We ran r2SCAN on BaLaO2 [Pm] (remark: the magnetic order is undecided) and found that its net magnetic moment is 0.01 μB/atom. When TlNiInI6 [P312] is calculated with r2SCAN+U, the net magnetic moment is 0.00 μB/atom. When Al5AuSi4 [I4/mmm] is calculated with r2SCAN, the net magnetic moment is 0.00 μB/atom. When Al2RhFe [P4/mmm] is calculated with revTPSS (remark: the magnetic order is undecided), the net magnetic moment is 0.12 μB/atom.